Calculated properties

formula & space group & theory & remark & result \\
\hline
Hf3 Rh1 S6 & No. 148 & MACE-MPA-0 (machine-learned potential) & - & stiffness matrix element C44 39.54 GPa; ν_H 0.273; longitudinal acoustic velocity (polycrystalline average) 4.436 km s⁻¹; polycrystalline transverse sound velocity 2.481 km s⁻¹; Debye temperature derived from elastic moduli 305.4 K \\
Ba1 In6 Ir4 & No. 121 & PET-MAD-S 1.6 (machine-learned potential) & - & stiffness matrix element C44 52.06 GPa; ν_H 0.312; longitudinal acoustic velocity (polycrystalline average) 3.911 km s⁻¹; polycrystalline transverse sound velocity 2.046 km s⁻¹; Debye temperature derived from elastic moduli 240.9 K \\
Ag1 In1 Mg2 S4 & No. 121 & PET-OMat-S (machine-learned potential) & - & stiffness matrix element C44 24.44 GPa; ν_H 0.353 \\
Mg1 Pd2 Pt5 & No. 139 & EAM (force field) & - & stiffness matrix element C44 70.11 GPa; ν_H 0.393; longitudinal acoustic velocity (polycrystalline average) 4.311 km s⁻¹; polycrystalline transverse sound velocity 1.810 km s⁻¹; Debye temperature derived from elastic moduli 246.0 K \\
C3 N1 Se4 Y8 & No. 166 & PET-MAD-S 1.6 (machine-learned potential) & - & stiffness matrix element C44 82.02 GPa; ν_H 0.188 \\
SiS2 (silicon(IV) sulfide) & No. 137 & r2SCAN+D3(BJ) & - & stiffness matrix element C44 12.08 GPa \\
Co1 Cr1 Ni2 & No. 123 & DFT-r2SCAN & doubtful & stiffness matrix element C44 150.5 GPa; ν_H 0.279; longitudinal acoustic velocity (polycrystalline average) 6.240 km s⁻¹; polycrystalline transverse sound velocity 3.455 km s⁻¹; Debye temperature derived from elastic moduli 516.7 K \\
Ba4 Ge1 Si1 & No. 166 & SevenNet-l3i5 (machine-learned potential) & - & stiffness matrix element C44 11.66 GPa; ν_H 0.352; longitudinal acoustic velocity (polycrystalline average) 2.764 km s⁻¹; polycrystalline transverse sound velocity 1.319 km s⁻¹; Debye temperature derived from elastic moduli 124.9 K \\
Ti5Mn4Co & P4/mmm & SevenNet-l3i5 (machine-learned potential) & - & stiffness matrix element C44 47.81 GPa; ν_H 0.383; longitudinal acoustic velocity (polycrystalline average) 6.766 km s⁻¹; polycrystalline transverse sound velocity 2.950 km s⁻¹; Debye temperature derived from elastic moduli 420.4 K \\
Ta8Ag & I4/mmm & EAM (force field) & - & stiffness matrix element C44 81.44 GPa; ν_H 0.335; longitudinal acoustic velocity (polycrystalline average) 4.018 km s⁻¹; polycrystalline transverse sound velocity 2.000 km s⁻¹; Debye temperature derived from elastic moduli 254.4 K \\
Cu1 Ti3 Zn2 & No. 123 & PET-OMat-S (machine-learned potential) & doubtful: the cell is unstable against strain in DFT & stiffness matrix element C44 82.26 GPa; ν_H 0.364 \\
Au1 Co2 V2 & No. 127 & MACE-MPA-0 (machine-learned potential) & - & stiffness matrix element C44 61.26 GPa; ν_H 0.329; longitudinal acoustic velocity (polycrystalline average) 4.991 km s⁻¹; polycrystalline transverse sound velocity 2.522 km s⁻¹; Debye temperature derived from elastic moduli 358.7 K \\